Simulation summary

Ac₄Cu₂Te₃ (space group C2/m)
functional: r²SCAN
formation energy: -1.23 eV per atom